* lead silver sulfide PbAg2S2 (P-3m1): DFT-PBEsol (remark: without LO-TO splitting) highest-frequency Γ mode without LO–TO splitting 249 cm^-1
* potassium molybdenum oxide K2MoO4 (Fd-3m): PET-OMAD-S (machine-learned potential) (remark: without LO-TO splitting) highest-frequency Γ mode without LO–TO splitting 874 cm^-1
* fcc NbH2, [001] axis strained uniaxially by +2.4%: DFT-r2SCAN (remark: without LO-TO splitting) highest-frequency Γ mode without LO–TO splitting 1282 cm^-1
* C1 Hf1 N1 Nb1 (P3m1): DFT-r2SCAN (remark: without LO-TO splitting) highest-frequency Γ mode without LO–TO splitting 712 cm^-1